{"formula": "Cr3Fe", "sg": "Fm-3m", "xc": "PET-OMat-S (machine-learned potential)", "remark": "not the ground state", "enthalpy of mixing ΔH_mix with respect to pure Im-3m chromium and Im-3m iron [meV/atom]": 116.2}